According to ωB97M-V/SMD//B3LYP-D4, the second transition state in the aqueous cleavage of the Ga-O bond of Ga(OH)2(H2O)-OSi(OH)3 (a cluster model of a silicate of Ga) by HF (3 further explicit waters, etchant at 1 mol/L, a path on which the metal first binds the new group; at this point: H transfer) has a Ga-O Wiberg bond order (bond to the leaving group) of 0.45, an intrinsic atomic orbital charge on the central Ga of 1.36 e and an intrinsic atomic orbital charge on the leaving O of -0.92 e.

According to ωB97M-V/SMD//B3LYP-D4, the first transition state of Ga-O bond breaking in the aqueous etching of Ga2O3 by HBr (modeled with the Ga(OH)2(H2O)-OGa(OH)2(H2O) cluster) (3 further explicit waters, etchant at 1 mol/L, its parts already together, a path on which the metal first binds the new group; at this point: Ga-Br forms and H transfer) has a Ga-O Wiberg bond order (bond to the leaving group) of 0.48, an intrinsic atomic orbital charge on the central Ga of 1.24 e, an intrinsic atomic orbital charge on the leaving O of -0.81 e and a Ga-Br Wiberg bond order (forming bond) of 0.36.

According to ωB97M-V/SMD//B3LYP-D4, the intermediate of the GaCl2(H2O)-OGa(OH)2(H2O) + HF reaction (Ga2O3 cluster model, Ga–O cleavage, in water) (3 further explicit waters, etchant at 1 mol/L, a path on which the metal first binds the new group; at this point: with the bond whole and a new group other than water on the metal) has a Ga-O Wiberg bond order (bond to the leaving group) of 0.52, an intrinsic atomic orbital charge on the central Ga of 1.12 e, an intrinsic atomic orbital charge on the leaving O of -0.84 e and a Ga-F Wiberg bond order (new bond) of 0.53.

According to ωB97M-V/SMD//B3LYP-D4, the second transition state in the aqueous cleavage of the Ga-O bond of Ga(OH)2(H2O)-OZn(OH)(H2O)2 (a cluster model of an oxide of In, Ga, Zn or Sn, such as IGZO or ITO) by H2O2 (keeping its O-O bond) (3 further explicit waters, etchant at 1 mol/L, a path on which the metal first binds the new group; at this point: Ga-O breaks) has a Ga-O Wiberg bond order (bond to the leaving group) of 0.17 and an intrinsic atomic orbital charge on the leaving O of -0.99 e.